DFT results

Compound; Symmetry; Method; Elastic stiffness coefficient c44 [GPa]; Poisson's ratio νH in the Hill approximation; Longitudinal sound velocity vl (polycrystalline) [km/s]; Aggregate shear-wave velocity VS [km/s]; Debye temperature from elastic constants [K]
Pb4HgS4Te; I4/m; MACE-MPA-0 (machine-learned potential); 8.90; 0.172; 2.149; 1.352; 142.1
DyRbSe2; R-3m; MACE-MPA-0 (machine-learned potential); 20.65; 0.233; 3.480; 2.053; 214.7